With RS-DDH+SOC, we obtain for MgZn4Se5 [#119] a computed smallest direct gap of 2.590 eV.

With HSE06, we obtain for CsAuZnTeSe [#12] a volume of 33.3 Å³/atom.

With r2SCAN+SOC, we obtain for TaMo2CN2 [#8] a density of states within about 0.2 eV of the Fermi level of 0.287 states/eV per atom.

With r2SCAN, we obtain for Ti3NbZn2 [P4/mmm] a Drude plasma energy (mean over directions) of 4.139 eV, a Drude plasma energy (in the basal plane) of 4.751 eV, a Drude plasma energy (along c) of 2.500 eV, a resistivity times mean free path, ρλ (mean over directions) of 9.825 10⁻¹⁶ Ω m², a resistivity times mean free path, ρλ (in the basal plane) of 7.511 10⁻¹⁶ Ω m² and a resistivity times mean free path, ρλ (along c) of 25.59 10⁻¹⁶ Ω m².